1. HfO2:La (Pca2₁, 6.25% cation-site substitution, 1.56% of O sites vacant for charge balance), on a (111) polar-phase template at -3% epitaxial strain, in its own energetically favored orientation, one Hf30La2O63 quasirandom configuration: r2SCAN+rVV10 mean net Bader charge of La 2.14 e, mean net Bader charge of Hf 2.71 e, mean net Bader charge of O -1.36 e